BaAl(BO3)F2 (P-62c), Mg on Al's site, in the growth that favours it most by r2SCAN with HSE06 band edges => defect formation energy E^f for a mid-gap Fermi level -0.25 eV
sulvanite Cu3VS4 (P-43m), Cl on S's site, in the growth that favours it most by r2SCAN with HSE06 band edges => defect formation energy E^f for a mid-gap Fermi level 1.09 eV
LiNbCl6 (R-3, rhombohedral), vacant Li site (VLi), Δμ at the growth limit of lowest defect ΔHf by r2SCAN+rVV10 with HSE06 band edges (remark: The perfect crystal gains by a distortion that a defect or a carrier set off in another calculation, so it is probably unstable at 0 K, and these numbers are for the undistorted form) => defect formation energy E^f for a mid-gap Fermi level 0.79 eV
Sn(IO3)4 (P-1, triclinic), interstitial H atom (H_i), μi fixed by the host's decomposition phases by r2SCAN+rVV10 with HSE06 band edges (remark: further charges may be stable) => defect formation energy E^f for a mid-gap Fermi level 1.00 eV
rock-salt BaS (Fm-3m, cubic), O substitutional on S (OS), Δμ at the growth limit of lowest defect ΔHf by r2SCAN+rVV10 with HSE06 band edges => defect formation energy E^f for a mid-gap Fermi level 0.89 eV
CsTmZnTe3 (Cmcm, orthorhombic), antisite Cs on the Tm sublattice (CsTm), Δμ at the growth limit of lowest defect ΔHf by r2SCAN+rVV10 with HSE06 band edges (remark: further charges may be stable) => defect formation energy E^f for a mid-gap Fermi level 1.48 eV
SrTeO4 (Pbcn, orthorhombic), F substitutional on O (FO), Wyckoff position 8d at (0.21, 0.33, 0.13), chemical potential limit that minimizes the defect formation energy by r2SCAN with HSE06 band edges => defect formation energy E^f for a mid-gap Fermi level 0.42 eV
AgIn2SbTe2 (Cmc21), Sn on In's site, in the growth that favours it most by r2SCAN+rVV10 with HSE06 band edges => defect formation energy E^f for a mid-gap Fermi level 0.73 eV
zinc-blende BeS (F-43m), interstitial Cu, in the growth that favours it most by r2SCAN with HSE06 band edges (remark: further charges may be stable) => defect formation energy E^f for a mid-gap Fermi level 2.52 eV
ordered Cd0.2Zn0.8O (I-4m2, tetragonal), vacant Cd site (VCd), Δμ at the growth limit of lowest defect ΔHf by r2SCAN with HSE06 band edges (remark: further charges may be stable) => defect formation energy E^f for a mid-gap Fermi level 3.84 eV
C16H12N2O8 (P-1), N vacancy, site 2i at 0.23 0.19 0.63, in equilibrium with the phases into which the crystal would decompose by r2SCAN+rVV10 with HSE06 band edges => defect formation energy E^f for a mid-gap Fermi level 0.48 eV
SrAgAsO4 (Cmcm, orthorhombic), F substitutional on O (FO), Wyckoff site 8f, x = 0, y = 0.25, z = 0.56, chemical potentials fixed by the decomposition phases by r2SCAN with HSE06 band edges => defect formation energy E^f for a mid-gap Fermi level 1.79 eV